We ran PBEsol on Fe2Co4Si3Ge [Pmm2, no. 25] and found that its distance from Si to its farthest first-shell neighbor is 2.551 Å.

We ran r2SCAN on Ge3SiC2 [Cm, no. 8] (at 2.5 GPa) and found that its distance from Si to its farthest first-shell neighbor is 1.906 Å and its volumetric change is -1.873 %.

We ran HSE06 on Sn3Si3N8 [C2, no. 5] (+1% uniaxial strain along [001]) and found that its distance from Si to its farthest first-shell neighbor is 1.803 Å and its mean lateral strain ε_lat is -0.367 %.

We ran r2SCAN on TaSi3C4 [Amm2, no. 38] (at 3 GPa) and found that its distance from Si to its farthest first-shell neighbor is 1.951 Å and its volumetric change is -1.379 %.